Simulation summary

| crystal | symmetry | case | lab value | method | remark | result |
|---|---|---|---|---|---|---|
| ordered Cd$_{0.25}$Mg$_{0.75}$S$_{0.625}$Te$_{0.375}$ | No. 156 | - | - | r²SCAN | - | hole mass (harmonic mean over directions) 0.384 m_e |
| Sc2AsSbO8 | Cmmm | - | - | r2SCAN+rVV10 | - | hole mass (harmonic mean over directions) 1.788 m_e |
| Te2O2SeS | Pm | - | - | LDA | - | hole mass (harmonic mean over directions) 0.821 m_e |
| HfGeO$_4$ | No. 65 | - | - | WC | - | hole mass (harmonic mean over directions) 1.663 m_e |
| Ag2HfSO6 | Fm-3m | at 10 GPa | - | r²SCAN | doubtful | hole mass (harmonic mean over directions) 3.994 m_e |
| AgBC$_4$N$_4$ | No. 215 | +1.6% uniaxial strain along [001], other dimensions held | - | LDA | doubtful | hole mass (harmonic mean over directions) 5.834 m_e |
| C$_7$H$_8$Te | No. 4 | - | - | r2SCAN+D3(BJ) | - | hole mass (harmonic mean over directions) 2.367 m_e |
| GaAlP2 | P3m1 | - | - | r²SCAN | - | hole mass (harmonic mean over directions) 0.350 m_e |
| zinc-blende CdS | F-43m | - | CdS (P63mc): hole mass = 0.8 m_e (300 K) | mBJ | - | hole mass (harmonic mean over directions) 0.548 m_e |
| K6H4ClF | C2/m | - | - | r2SCAN+D3(BJ) | doubtful | hole mass (harmonic mean over directions) 3.149 m_e |
| MgGeAs$_2$ | No. 122 | at 1 GPa | - | AK13 | - | hole mass (harmonic mean over directions) 0.313 m_e |
| Cd4SSe2Te | Amm2 | at 8 GPa | - | GGA-PBEsol | doubtful: the gap is so narrow that the bands may be inverted | hole mass (harmonic mean over directions) 0.172 m_e |
| SeS | No. 1 | - | - | HSE06+D3 | doubtful | hole mass (harmonic mean over directions) 0.778 m_e |
| ordered Ga$_{0.625}$Al$_{0.375}$Se$_{0.875}$S$_{0.125}$ | No. 156 | - | - | r2SCAN+D3(BJ) | - | hole mass (harmonic mean over directions) 0.621 m_e |
| C$_2$H$_8$ClN$_5$O | No. 2 | -3% uniaxial strain along [001] | - | LDA | - | hole mass (harmonic mean over directions) 3.952 m_e |
| C$_6$H$_{18}$BGaO | No. 14 | at 0.5 GPa | - | TM | - | hole mass (harmonic mean over directions) 4.109 m_e |
| CTe2 | Pbcn | - | - | r2SCAN+D3(BJ) | doubtful | hole mass (harmonic mean over directions) 0.395 m_e |
| GaVO$_4$ | No. 30 | - | - | HSE06 | doubtful | hole mass (harmonic mean over directions) 2.109 m_e |
| AuPS$_2$ | No. 6 | - | - | r2SCAN+rVV10 | - | hole mass (harmonic mean over directions) 0.814 m_e |
| Rb4TlH5 | R-3m | - | - | vdW-DF2 | - | hole mass (harmonic mean over directions) 0.882 m_e |
| MgSn2I6 | C2/m | - | - | rev-vdW-DF2 | - | hole mass (harmonic mean over directions) 1.099 m_e |
| SbPbF7 | P-1 | at 2 GPa | - | rVV10 | doubtful | hole mass (harmonic mean over directions) 3.051 m_e |
| C$_{18}$H$_{18}$Cl$_2$N$_2$O$_2$ | No. 2 | -3% biaxial strain in the (010) plane | - | r2SCAN+D3(BJ) | - | hole mass (harmonic mean over directions) 3.038 m_e; energy relative to the unstrained cell 1.222 meV/atom; mean in-plane stress, positive in tension -0.715 GPa |
| ordered MgP$_{0.5}$As$_{1.5}$ | No. 36 | - | - | GGA-PBEsol | - | hole mass (harmonic mean over directions) 0.192 m_e; shear modulus (Hill average) 17.32 GPa; Young's modulus (Hill average) 46.79 GPa; Poisson's ratio (Hill average) 0.350; longitudinal speed of sound in a polycrystal 4.654 km/s |